DFT results

With DFT (r2SCAN), we obtain for neutral As_{W} in WAs2 (C2/m, no. 12) (cell size N_atoms = 36) an average nearest-neighbor outward relaxation at the defect site of 0.082 Å and a largest displacement magnitude among host-lattice atoms of 0.188 Å.